* titanium vanadium molybdenum boride (TiVMoB2) (Pmc21, no. 26): r²SCAN calculated density 6.62 g/cm³, ΔE vs. competing phases 33 meV per atom, cohesive energy per atom 6.19 eV/atom, D(EF) 0.24 per eV per atom
* B12F10H4N10 (P1, no. 1): r²SCAN calculated density 1.92 g/cm³, cohesive energy per atom 5.76 eV/atom
* Ag2BaMgO8V2 (P-3, no. 147): r²SCAN calculated density 5.32 g/cm³, ΔE vs. competing phases -9 meV per atom, cohesive energy per atom 5.32 eV/atom
* NaPt intermetallic (P-6m2, no. 187): r²SCAN calculated density 10.97 g/cm³, ΔE vs. competing phases 99 meV per atom, cohesive energy per atom 3.61 eV/atom, D(EF) 0.33 per eV per atom
* BrSbSe (C2/m, no. 12), non-spin-polarized: r2SCAN+rVV10 calculated density 5.36 g/cm³, cohesive energy per atom 2.81 eV/atom; vs measured: BrSbSe (Pnma): density 5.57 g/cm³ (298 K, X-ray)
* YCd2 intermetallic (P6/mmm, no. 191): r²SCAN calculated density 7.14 g/cm³, ΔE vs. competing phases -36 meV per atom, cohesive energy per atom 2.48 eV/atom, D(EF) 0.62 per eV per atom
* zirconium tin fluoride (ZrSnF6) (P2/c, no. 13): r2SCAN+rVV10 calculated density 5.01 g/cm³, ΔE vs. competing phases -6 meV per atom, cohesive energy per atom 5.32 eV/atom; vs measured: ZrSnF6 (phase not stated): density 4.21 g/cm³ (298 K)
* Sc5Tl3 intermetallic (P63/mcm, no. 193): r²SCAN calculated density 7.27 g/cm³, cohesive energy per atom 3.67 eV/atom, D(EF) 1.10 per eV per atom
* r-BS: r²SCAN calculated density 2.46 g/cm³, ΔE vs. competing phases 6 meV per atom, cohesive energy per atom 5.05 eV/atom
* half-Heusler BiPdSc: r²SCAN calculated density 8.84 g/cm³, ΔE vs. competing phases -148 meV per atom, cohesive energy per atom 4.38 eV/atom
* beryllium phosphide (BeP8) (P-31m, no. 162): r²SCAN calculated density 3.34 g/cm³, ΔE vs. competing phases 336 meV per atom, cohesive energy per atom 3.23 eV/atom, D(EF) 0.36 per eV per atom
* rubidium telluride (Rb2Te3) (Pnma, no. 62): r²SCAN calculated density 4.39 g/cm³, ΔE vs. competing phases -28 meV per atom, cohesive energy per atom 2.54 eV/atom
* N2PRb (I-42d, no. 122): r²SCAN calculated density 4.59 g/cm³, ΔE vs. competing phases 31 meV per atom, cohesive energy per atom 4.05 eV/atom
* Tb2CdTl3 intermetallic (P3m1, no. 156): GGA-PBEsol calculated density 11.41 g/cm³, D(EF) 0.49 per eV per atom
* lithium cobalt aluminum oxide (LiCoAl2O5) (P2/m, no. 10): r2SCAN+U calculated density 3.81 g/cm³, ΔE vs. competing phases 189 meV per atom
* zirconium tin selenide (ZrSnSe4) (P2/m, no. 10): r2SCAN+rVV10 calculated density 5.57 g/cm³, ΔE vs. competing phases 62 meV per atom, cohesive energy per atom 4.32 eV/atom, D(EF) 0.13 per eV per atom
* actinium gallium oxide (AcGaO3) (Cm, no. 8): r2SCAN+rVV10 calculated density 7.44 g/cm³, ΔE vs. competing phases 299 meV per atom, cohesive energy per atom 5.83 eV/atom
* palladium thorium telluride (PdTh2Te6) (C2/m, no. 12): r2SCAN+rVV10 calculated density 7.62 g/cm³, ΔE vs. competing phases 116 meV per atom, cohesive energy per atom 4.53 eV/atom, D(EF) 0.41 per eV per atom
* Ag2AsBaGe (I4mm, no. 107): r2SCAN+rVV10 calculated density 7.29 g/cm³, ΔE vs. competing phases 53 meV per atom, cohesive energy per atom 3.65 eV/atom, D(EF) 0.24 per eV per atom
* LiSc2In (Fm-3m): r²SCAN calculated density 4.07 g/cm³, ΔE vs. competing phases 48 meV per atom, cohesive energy per atom 3.32 eV/atom, D(EF) 0.80 per eV per atom
* L21 Cu2DyIn: r²SCAN calculated density 9.44 g/cm³, ΔE vs. competing phases 29 meV per atom, D(EF) 0.32 per eV per atom
* Ti6C3O4 (R-3m): r²SCAN calculated density 4.70 g/cm³, cohesive energy per atom 6.84 eV/atom, D(EF) 0.43 per eV per atom
* SSb2Se2 (R-3m, no. 166): r²SCAN calculated density 5.29 g/cm³, ΔE vs. competing phases 31 meV per atom, cohesive energy per atom 2.88 eV/atom
* lanthanum cadmium carbide (La3Cd2C) (P4132, no. 213): r²SCAN calculated density 6.98 g/cm³, ΔE vs. competing phases 93 meV per atom, cohesive energy per atom 3.84 eV/atom, D(EF) 0.70 per eV per atom
* Bi2ZnPdO6 (R3): r²SCAN calculated density 9.00 g/cm³, cohesive energy per atom 3.82 eV/atom
* platinum aluminum oxide (PtAlO2) (R-3m, no. 166): HSE calculated density 10.24 g/cm³
* SrGaSnH (P3m1): r²SCAN calculated density 5.20 g/cm³, ΔE vs. competing phases -9 meV per atom, cohesive energy per atom 3.11 eV/atom
* Br6TeZn4 (F-43m, no. 216): r²SCAN calculated density 3.73 g/cm³, ΔE vs. competing phases 7 meV per atom, cohesive energy per atom 2.42 eV/atom
* O23Sb16 (P-421m, no. 113): r²SCAN calculated density 5.34 g/cm³, ΔE vs. competing phases 20 meV per atom, cohesive energy per atom 4.08 eV/atom
* LiPS2Tm2 (P-3m1, no. 164): r²SCAN calculated density 5.96 g/cm³, ΔE vs. competing phases 9 meV per atom
* sodium copper gold antimonide (Na4CuAuSb2) (Pnnm, no. 58): r2SCAN+rVV10 calculated density 5.07 g/cm³, ΔE vs. competing phases 9 meV per atom, cohesive energy per atom 2.70 eV/atom
* La2Ni2I (P21/m): r2SCAN+rVV10 calculated density 6.72 g/cm³, ΔE vs. competing phases -69 meV per atom, cohesive energy per atom 4.72 eV/atom, D(EF) 0.63 per eV per atom